DFT results

Crystal & Symmetry & Case & Theory & Minimum Bi–Bi separation [Å] \\
\hline
BiSb11Te12 & P-3m1 & middle pair & r2SCAN+D3(BJ) & 6.394 \\
Ti₇BiGa₄N₄ & P6̄m2 & middle pair & r²SCAN & 3.219 \\